First-principles data

Ga2TeS5 (P1) by DFT-r2SCAN => conduction-band effective mass 0.86 mₑ
Si₂As₂O (Cmc2₁) by DFT-r2SCAN => conduction-band effective mass 0.42 mₑ
Rb₂PoCl₆ (I4/m) by BEEF-vdW => conduction-band effective mass 0.85 mₑ
Mg₂NiBr₆ (C2/m) by HSE03 (remark: doubtful) => conduction-band effective mass 2.01 mₑ
VSe₂N₃Cl₂ (P-1) by rev-vdW-DF2 (remark: doubtful) => conduction-band effective mass 2.93 mₑ
GaAl₂PSb₂ (Imm2) by r2SCAN+SOC => conduction-band effective mass 0.20 mₑ
SrO3 (Aea2) by DFT-PBEsol => conduction-band effective mass 1.23 mₑ
Li₄Sr₄BiSb₃ (I4mm) by HSE12 (remark: doubtful) => conduction-band effective mass 0.22 mₑ
ZrOTe (P4/nmm), 2D sheet, 1 layer by DFT-PBEsol => conduction-band effective mass 1.29 mₑ
Cs₃KNa₄Se₂Te₂ (I4mm) by PBEsol+D3(BJ) => conduction-band effective mass 0.23 mₑ
HfSSe (C2/c), 2D sheet, 2 layers by r2SCAN+D3(BJ) (remark: doubtful) => conduction-band effective mass 0.43 mₑ
Zn3CoTe4O12 (P-1) by DFT-PBEsol (remark: doubtful) => conduction-band effective mass 5.39 mₑ